Computed values

| crystal | space group | case | functional | remark | result |
|---|---|---|---|---|---|
| interstitial metal atom, Rh, in a-SiN:H with hydrogen concentration of 20 at.% | - | E_F at midgap | DD-PBE0 on r²SCAN geometries | not checked against measurements; the glass is a bond-switching model; no lower charge was tried | preferred charge state -1 e |
| one extra Mg atom in phosphosilicate glass whose P:Si atomic ratio is 1:8 | - | E_F at midgap | r2SCAN meta-GGA | not checked against measurements; the glass is a bond-switching model; no lower charge was tried | preferred charge state 0.00 e |
| Al interstitial in a-AlN | - | E_F at midgap | r2SCAN meta-GGA | not checked against measurements; a learned potential made the glass; an electronic state is unsure | preferred charge state 1 e |
| extra Zn atom in amorphous SiOₓ with x = 1.75 | - | E_F at midgap | DD-PBE0 on r²SCAN geometries | not checked against measurements; the glass is a bond-switching model; no lower charge was tried | preferred charge state 0.00 e |
| added Rb atom in organosilicate glass (SiCOH), methyl-to-silicon ratio 2:3 | - | E_F at midgap | r²SCAN+rVV10 on r²SCAN geometries | not checked against measurements; the glass is a bond-switching model | preferred charge state 1 e |
| extra Al atom in amorphous SiOₓ with x = 1.75 | - | E_F at midgap | PBEsol on r²SCAN geometries | not checked against measurements; the glass is a bond-switching model | preferred charge state 1 e |
| extra Cu atom in OSG (SiCOH) with a methyl group on every Si | - | E_F at midgap | HSE06 on r²SCAN geometries | not checked against measurements; the glass is a bond-switching model | preferred charge state 1 e |
| extra Zn atom in amorphous SiOₓ with x = 1.5 | - | E_F at midgap | r²SCAN+rVV10 on r²SCAN geometries | not checked against measurements; the glass is a bond-switching model; no lower charge was tried | preferred charge state 0.00 e |
| Ru interstitial in a-La2O3 | - | E_F at midgap | PBEsol on r²SCAN geometries | not checked against measurements; a learned potential made the glass; this method may prefer other sites | preferred charge state 2 e |
| silicon | Fd-3m, No. 227 | La on an interstitial site at the Shockley partial with a 90° angle between Burgers vector and dislocation line, Burgers vector 1/6⟨112⟩, line along ⟨110⟩, glide plane (111), core structure: glide set, with the double-period reconstruction, one defect per 15.4 Å of line | HSE06 on r²SCAN geometries | not checked against measurements | lowest-formation-energy charge state in the dislocation core, E_F at midgap 1 e; equilibrium charge state q in the bulk for E_F = E_VBM + E_g/2 1 e; Fermi level above the bulk VBM at which the defect at the core changes between charge states +3 and +2 0.25 eV; Fermi level above the bulk VBM at which the defect at the core changes between charge states +2 and +1 0.45 eV; bulk defect level (+3/+1) above E_v 0.13 eV; bulk defect level (+1/0) above E_v 0.67 eV |
| an extra In atom in amorphous InGaZnO4 | - | Fermi level at mid-gap | HSE06 on r²SCAN geometries | not checked against measurements; a learned potential made the glass | preferred charge state 3 e |
| an extra Cu atom in amorphous Ta3N5 | - | Fermi level at mid-gap | DD-PBE0 on r²SCAN geometries | not checked against measurements; a learned potential made the glass | preferred charge state 1 e |
| an extra Li atom in amorphous Nb2O5 | - | Fermi level at mid-gap | HSE06 on r²SCAN geometries | not checked against measurements; a learned potential made the glass | preferred charge state 1 e |
| an extra Y atom in organosilicate glass (SiCOH) with two methyl groups to three Si | - | Fermi level at mid-gap | r²SCAN+rVV10 on r²SCAN geometries | not checked against measurements; the glass is a bond-switching model; a higher charge may be more stable | preferred charge state 1 e |
| Cu interstitial in a-Si4O5N2 | - | E_F at midgap | DD-PBE0 on r²SCAN geometries | not checked against measurements; a learned potential made the glass | preferred charge state 1 e |
| extra Li atom in amorphous SiOₓ with x = 1.5 | - | E_F at midgap | HSE06 on r²SCAN geometries | not checked against measurements; the glass is a bond-switching model | preferred charge state 1 e |
| Sn interstitial in a-AlN | - | E_F at midgap | r2SCAN meta-GGA | not checked against measurements; a learned potential made the glass | preferred charge state 1 e |
| an extra Ge atom in amorphous InGaZnO4 | - | Fermi level at mid-gap | DD-PBE0 on r²SCAN geometries | not checked against measurements; a learned potential made the glass; the cell was lower at charge +3, which isn't counted | preferred charge state 4 e |
| gallium phosphide | F-43m, No. 216 | Ni interstitial at the P-core 30° Shockley partial dislocation, Burgers vector 1/6⟨112⟩, line along ⟨110⟩, glide plane (111), core structure: glide set, with its core atoms paired along the line, one defect per 15.4 Å of line | HSE06 on r²SCAN geometries | not checked against measurements | lowest-formation-energy charge state in the dislocation core, E_F at midgap -1 e; equilibrium charge state q in the bulk for E_F = E_VBM + E_g/2 0.00 e; bulk defect level (+1/0) above E_v 0.70 eV |
| an extra Al atom in porous organosilicate glass (SiCOH) with two methyl groups to three Si | - | Fermi level at mid-gap | PBEsol on r²SCAN geometries | not checked against measurements; the glass is a bond-switching model | preferred charge state 1 e |
| Na interstitial in a-LaAlO3 | - | E_F at midgap | PBEsol on r²SCAN geometries | not checked against measurements; a learned potential made the glass | preferred charge state 1 e |
| an extra Cu atom in amorphous SiOCN with 11% H | - | Fermi level at mid-gap | r²SCAN+rVV10 on r²SCAN geometries | not checked against measurements; the glass is a bond-switching model | preferred charge state 0.00 e |
| an extra Na atom in amorphous InGaZnO4 | - | Fermi level at mid-gap | PBEsol on r²SCAN geometries | not checked against measurements; a learned potential made the glass | preferred charge state 1 e |
| extra K atom in methyl-doped organosilicate glass (SiCOH) at one CH3 to three Si | - | E_F at midgap | HSE06 on r²SCAN geometries | not checked against measurements; the glass is a bond-switching model | preferred charge state 1 e |